Calculated properties

Within PBEsol, Si: silicon with 1 As and 2 Ga added, and 1 Si removed, structure 879892 is found to have an energy change from the start of -0.44 eV.

Within PBEsol, HfO2: polar orthorhombic HfO2 with 1 C, 1 Ti and 1 H added, and 1 Hf removed, in charge state +1, structure 9fc1bd is found to have an energy change from the start of -1.72 eV.

Within PBEsol, MoS2: monolayer MoS2 with 2 O and 2 H added, and 2 S removed, structure db6fb6 is found to have an energy change from the start of -1.69 eV.

Within PBEsol, Al2O3: the α-Al2O3(0001) surface with 2 Cl and 2 H added, structure 41ea66 is found to have an energy change from the start of -1.99 eV.

Within PBEsol, SiO2: α-quartz with 2 H added, in charge state +2, structure ed58e4 is found to have an energy change from the start of -0.74 eV.

Within PBEsol, SiC: 4H-SiC with 2 O and 1 H added, structure 7c5cb0 is found to have an energy change from the start of -0.07 eV.

Within PBEsol, C: diamond with 1 N, 2 Si and 1 H added, and 4 C removed, in charge state −1, structure 63d8aa is found to have an energy change from the start of -0.54 eV.

Within r2SCAN meta-GGA, Ru: the Ru(0001) surface with 1 C and 3 O added, structure 3d4308 is found to have an energy change from the start of -0.71 eV.

AlN: AlN with 1 C, 1 Sc and 3 H added, and 1 Al removed, structure 201cbb was studied in PBEsol, where its energy change from the start equals -0.69 eV.

the defect complex in GaN formed by adding 1 F, 1 Mg and 2 H and removing 1 Ga and 1 N (q = +1, structure 238781) was studied in PBEsol, where its energy change from the start equals -2.05 eV.